DFT results

PBE gives NiCoSi2(110) surface (Pmm2, no. 25) (film 8.6 angstroms in thickness) a density of states within about 0.2 eV of the Fermi energy of 0.560 states/eV per atom and a maximum local spin moment of 0.002 μ_B. LDA gives In3Ag5(11-20) surface (P-3m1, no. 164) (film 6.2 angstroms in thickness) (remark: doubtful) a density of states within about 0.2 eV of the Fermi energy of 0.355 states/eV per atom.